Calculated properties

## electron-impact cracking of InF2I gas to InF2⁺ + I + 2e⁻
CCSD(T)//ωB97X-D3(BJ) results
remark: not checked against measurements
thermodynamic threshold (T = 0 K): 11.60 eV

## R3c LiNb0.864Ta0.136O3 with a 180° domain wall on (11-20), the Y wall, one random arrangement of 220 sites
r2SCAN on r2SCAN+rVV10 geometries results
remark: not checked against measurements
domain wall energy density: 158 mJ/m²
mean domain-wall motion barrier (rigid planar wall, one step): 37 mJ/m²